Calculated properties

Formula; Space group; Theory; Result
MgPdZn11; C2/m; r²SCAN; worst-axis resistivity scaling figure of merit ρ0 × λ 14.4 ×10⁻¹⁶ Ω m²
Zr4NbNi4P4; I4/m; r²SCAN; worst-axis resistivity scaling figure of merit ρ0 × λ 20.1 ×10⁻¹⁶ Ω m²
Mg5Au6Ga; Immm; r²SCAN; worst-axis resistivity scaling figure of merit ρ0 × λ 13.1 ×10⁻¹⁶ Ω m²
V4Mn3Ni; Pmmm; r²SCAN; "worst-axis resistivity scaling figure of merit ρ0 × λ 12.8 ×10⁻¹⁶ Ω m²; spin polarization P of the electric current -64 %"
Cu2Au; I4/mmm; r²SCAN; worst-axis resistivity scaling figure of merit ρ0 × λ 8.40 ×10⁻¹⁶ Ω m²
Ca2Ir3ZnAl4; P-4m2; r²SCAN; worst-axis resistivity scaling figure of merit ρ0 × λ 24.4 ×10⁻¹⁶ Ω m²
Sc2Ni15Cu2; R-3m; r²SCAN; "worst-axis resistivity scaling figure of merit ρ0 × λ 13.5 ×10⁻¹⁶ Ω m²; spin polarization P of the electric current 36 %"
CaLaNi6Pd2B2; P6/mmm; r²SCAN; worst-axis resistivity scaling figure of merit ρ0 × λ 21.4 ×10⁻¹⁶ Ω m²
Rh5CuZn4; P4/mmm; r²SCAN; "worst-axis resistivity scaling figure of merit ρ0 × λ 12.1 ×10⁻¹⁶ Ω m²; spin polarization P of the electric current 13 %"
BaPd3Au9; C2/m; r²SCAN; worst-axis resistivity scaling figure of merit ρ0 × λ 23.1 ×10⁻¹⁶ Ω m²
BaPd2AuP; P4/nmm; r²SCAN; worst-axis resistivity scaling figure of merit ρ0 × λ 37.1 ×10⁻¹⁶ Ω m²
SrNi2Sn; Pmma; r²SCAN; worst-axis resistivity scaling figure of merit ρ0 × λ 18.6 ×10⁻¹⁶ Ω m²
Sc6RuGa2; P-62m; r²SCAN; "worst-axis resistivity scaling figure of merit ρ0 × λ 61.3 ×10⁻¹⁶ Ω m²; spin polarization P of the electric current -16 %"
Ag3MnCr2Se6; C2/m; r²SCAN; "worst-axis resistivity scaling figure of merit ρ0 × λ 76.0 ×10⁻¹⁶ Ω m²; spin polarization P of the electric current 99 %"
Ca2PtIn8; P4/mmm; r²SCAN; worst-axis resistivity scaling figure of merit ρ0 × λ 20.8 ×10⁻¹⁶ Ω m²
Mn3RhSe6; R3; r²SCAN; "worst-axis resistivity scaling figure of merit ρ0 × λ 61.2 ×10⁻¹⁶ Ω m²; spin polarization P of the electric current 100 %"
ScTiP; Pnma; r²SCAN; worst-axis resistivity scaling figure of merit ρ0 × λ 67.6 ×10⁻¹⁶ Ω m²
Zn5In; P4/mmm; r²SCAN; worst-axis resistivity scaling figure of merit ρ0 × λ 8.43 ×10⁻¹⁶ Ω m²
Y5Se2S5; C2/m; r²SCAN; worst-axis resistivity scaling figure of merit ρ0 × λ 355 ×10⁻¹⁶ Ω m²
Nb5B2As; I4/mcm; r²SCAN; worst-axis resistivity scaling figure of merit ρ0 × λ 25.5 ×10⁻¹⁶ Ω m²
LaNiCuSn2; P4/nmm; r²SCAN; worst-axis resistivity scaling figure of merit ρ0 × λ 22.6 ×10⁻¹⁶ Ω m²
La2Pd4GaAl; P-3m1; r²SCAN; worst-axis resistivity scaling figure of merit ρ0 × λ 22.7 ×10⁻¹⁶ Ω m²
Mg14InGa; P4/mmm; r²SCAN; worst-axis resistivity scaling figure of merit ρ0 × λ 10.6 ×10⁻¹⁶ Ω m²
La6PdZn; I4/mmm; r²SCAN; worst-axis resistivity scaling figure of merit ρ0 × λ 88.9 ×10⁻¹⁶ Ω m²
Mg2Pd4Pt2P; I4/mmm; r²SCAN; worst-axis resistivity scaling figure of merit ρ0 × λ 17.2 ×10⁻¹⁶ Ω m²
BaNiSi3; I4mm; r²SCAN; worst-axis resistivity scaling figure of merit ρ0 × λ 26.2 ×10⁻¹⁶ Ω m²
Sc6BiAs2P3; C2/m; r²SCAN; worst-axis resistivity scaling figure of merit ρ0 × λ 54.0 ×10⁻¹⁶ Ω m²
Nb5Al2Sb; I4/mcm; r²SCAN; worst-axis resistivity scaling figure of merit ρ0 × λ 32.4 ×10⁻¹⁶ Ω m²
CrMn2; P-3m1; r²SCAN; worst-axis resistivity scaling figure of merit ρ0 × λ 13.4 ×10⁻¹⁶ Ω m²
Ti2NiAs; P2_1/m; r²SCAN; worst-axis resistivity scaling figure of merit ρ0 × λ 29.0 ×10⁻¹⁶ Ω m²
La6PtBi2; P-62m; r2SCAN+rVV10; "worst-axis resistivity scaling figure of merit ρ0 × λ 62.5 ×10⁻¹⁶ Ω m²; spin polarization P of the electric current -6 %"
La5IrS4; I4/mmm; r2SCAN+rVV10; worst-axis resistivity scaling figure of merit ρ0 × λ 32.5 ×10⁻¹⁶ Ω m²